{"formula": "AgTaS₃", "sg": "Pnma", "xc": "r2SCAN", "magnetic moment [μB/atom]": 0.00}
{"formula": "Tb₄Ru₇Si₆", "sg": "Im3̄m", "xc": "r2SCAN", "remark": "4f moments left out", "magnetic moment [μB/atom]": 0.00}
{"formula": "thortveitite-type magnesium pyroarsenate", "xc": "r²SCAN+rVV10", "magnetic moment [μB/atom]": 0.00}
{"formula": "BaSrYTaO₆", "sg": "Pc", "xc": "r2SCAN", "magnetic moment [μB/atom]": 0.00}
{"formula": "alpha-hafnium nitride iodide", "xc": "optB86b-vdW", "magnetic moment [μB/atom]": 0.00}
{"formula": "La2MgSiO6", "sg": "R-3", "xc": "r²SCAN+U", "magnetic moment [μB/atom]": 0.00}
{"formula": "Cu₂Si₃O₇", "sg": "P2₁/m", "xc": "r²SCAN+U+rVV10", "magnetic moment [μB/atom]": 0.00}
{"formula": "WIr₃Al₃Si₂", "sg": "Cmmm", "xc": "r2SCAN", "magnetic moment [μB/atom]": 0.00}